Simulation summary

tetragonal Ca₂Cu₄GeAs₃ (space group P4̄m2), point defect As_Cu (q = 0) (site 1 of 3), pure-element reservoirs, 30-atom supercell by PBEsol → formation energy 1.91 eV
NiTa₂S₆, point defect V_S (q = 0) (next to 1 Ni) in a sheet, pure-element reservoirs, 27-atom supercell by SOGGA (remark: doubtful: it includes the strain energy of another functional's geometry) → formation energy 2.55 eV
rhombohedral TiV₃O₆ (space group R3m), point defect Ti_V (q = 0) (site 3 of 3), pure-element reservoirs, 30-atom supercell by r2SCAN+D3(BJ) (remark: doubtful: it includes the strain energy of another functional's geometry) → formation energy -1.39 eV
tetragonal Zr₃RuFe₂ (space group P4/mmm), point defect V_Zr (q = 0) (14-fold site), pure-element reservoirs, 24-atom supercell by PET-OMat-S (machine-learned potential) → formation energy 3.92 eV
monoclinic CdZn₂O₃ (space group Cc), point defect Hᵢ (q = 0), pure-element reservoirs, 36-atom supercell by vdW-DF (remark: doubtful: it includes the strain energy of another functional's geometry) → formation energy 0.98 eV
tetragonal Ti₂RhPtCu₂Al₂ (space group P4̄m2), point defect Al_Cu (q = 0) (site 2 of 2), pure-element reservoirs, 32-atom supercell by rev-vdW-DF2 (remark: doubtful: it includes the strain energy of another functional's geometry) → formation energy -0.10 eV
monoclinic Sc₈P₃S₄ (space group C2/m), point defect V_S (q = 0) (site 2 of 3), pure-element reservoirs, 30-atom supercell by MS-B86bl (remark: doubtful: it includes the strain energy of another functional's geometry) → formation energy 4.50 eV
LaZn3N3 (space group P63/mmc), neutral Zn vacancy (3-fold site), 42-atom cell, from the pure elements by PBEsol → formation energy 3.43 eV
orthorhombic W₂S₃Se (space group Imm2), point defect Hᵢ (q = 0), pure-element reservoirs, 24-atom supercell by PET-OMat-S+D3(BJ) (machine-learned potential) → formation energy 0.52 eV
orthorhombic Ti₃Ir₂NiInAl₂ (space group Amm2), point defect Al_Ir (q = 0), pure-element reservoirs, 27-atom supercell by PBEsol → formation energy 1.42 eV
tetragonal MgCrPd₆ (space group P4/mmm), point defect V_Pd (q = 0) (next to 4 Cr and 8 Pd), pure-element reservoirs, 32-atom supercell by r2SCAN → formation energy 1.43 eV
Ga8P3As2Sb3 (space group P3m1), neutral Ga-on-Sb antisite (site 3 of 3), 48-atom cell, from the pure elements by PET-OMat-S (machine-learned potential) → formation energy 0.62 eV
orthorhombic SrCaCuGe₂Si (space group Fmmm), point defect V_Sr (q = 0), pure-element reservoirs, 24-atom supercell by HSE06 (remark: doubtful: it includes the strain energy of another functional's geometry) → formation energy 3.47 eV
tetragonal BaPtSi₃ (space group I4mm), point defect Pt_Si (q = 0) (5-fold site), pure-element reservoirs, 25-atom supercell by PET-OMat-S (machine-learned potential) → formation energy -0.86 eV
cubic NaAg₃HfS₄ (space group P4̄3m), point defect V_Na (q = 0), pure-element reservoirs, 36-atom supercell by r2SCAN → formation energy 3.11 eV
trigonal Ir₃RhAl₆ (space group P3m1), point defect V_Ir (q = 0) (site 2 of 3), pure-element reservoirs, 30-atom supercell by LDA (remark: doubtful: it includes the strain energy of another functional's geometry) → formation energy 1.69 eV
RhCuAl2 (space group Fm-3m), neutral Rh vacancy, 32-atom cell, from the pure elements by r2SCAN+SOC → formation energy 2.25 eV
CdIn2SiAs4 (space group I-42m), neutral As vacancy, 32-atom cell, from the pure elements by HSE06 (remark: doubtful: it includes the strain energy of another functional's geometry) → formation energy 3.02 eV
monoclinic Pb₄SnS₅ (space group C2/m), point defect Sn_Pb (q = 0) (site 1 of 2), pure-element reservoirs, 30-atom supercell by optB88-vdW (remark: doubtful: it includes the strain energy of another functional's geometry) → formation energy 0.24 eV
orthorhombic In₅AlAs₂Sb₄ (space group Pmm2), point defect In_Sb (q = 0) (site 4 of 4), pure-element reservoirs, 24-atom supercell by PBEsol (remark: doubtful) → formation energy 0.04 eV
cubic ScNi₄Au (space group F4̄3m), point defect Ni_Au (q = 0), pure-element reservoirs, 24-atom supercell by r2SCAN → formation energy 0.82 eV
BaCaRu2O8 (space group R-3), neutral H interstitial, 36-atom cell, from the pure elements by r2SCAN → formation energy -0.52 eV
orthorhombic Sr₃Pd₄Sb₄ (space group Immm), point defect Pdᵢ (q = 0), pure-element reservoirs, 33-atom supercell by MACE-MPA-0 (machine-learned potential) → formation energy -0.11 eV
Ca3MnNiO6 (space group R-3c), neutral Ni vacancy, 44-atom cell, from the pure elements by r2SCAN (remark: not the ground state; doubtful: the run may have ended in a false, metastable or unconverged electronic or spin state) → formation energy 3.35 eV
orthorhombic Sr₂HgP₂ (space group Cmc2₁), point defect V_Sr (q = 0) (5-fold site), pure-element reservoirs, 30-atom supercell by r2SCAN+D4+SOC (remark: doubtful: it includes the strain energy of another functional's geometry) → formation energy 4.87 eV
trigonal InAuCuBi (space group P3m1), point defect V_In (q = 0), pure-element reservoirs, 36-atom supercell by PET-OMat-S (machine-learned potential) → formation energy 1.10 eV
trigonal HfZrAsP (space group P3̄m1), point defect V_Zr (q = 0), pure-element reservoirs, 32-atom supercell by HSE06 (remark: doubtful: it includes the strain energy of another functional's geometry) → formation energy 4.21 eV
Co2PdNi6 (space group C2/m), neutral Pd-on-Ni antisite (next to 3 Co and 9 Ni), 36-atom cell, from the pure elements by MACE-MPA-0 (machine-learned potential) → formation energy 0.25 eV
tetragonal WMoGeSi₃ (space group P4mm), point defect Ge_Mo (q = 0), pure-element reservoirs, 24-atom supercell by PBEsol → formation energy 5.22 eV
triclinic Fe₉O₁₀ (space group P1̄), point defect V_O (q = 0) (site 3 of 5), iron-rich, 38 atoms/cell by r2SCAN (remark: not the ground state) → formation energy 0.72 eV
tetragonal MgLa₂Ni₄Ge₃ (space group P4̄m2), point defect Ni_La (q = 0), pure-element reservoirs, 30-atom supercell by r2SCAN → formation energy 4.11 eV
rhombohedral HgCdSTe (space group R3m), point defect Cd_Hg (q = 0), pure-element reservoirs, 28-atom supercell by MACE-MPA-0+D3(BJ) (machine-learned potential) → formation energy -0.81 eV